{"compound": "α-cristobalite SiO2(101) with 4.9 single silanols per nm²", "system": "reaction O-H* + AlMe2(OiPr) → O-AlMe(OiPr)* + CH4 (first ligand exchange), 1.63 nm² cell", "method": "r2SCAN+rVV10", "remark": "this method missed its lab check on barriers", "activation barrier (from the adsorbed state) [eV]": 0.57, "transition-state energy (relative to the separated reactants) [eV]": -1.08, "reverse barrier (from the adsorbed products) [eV]": 2.29}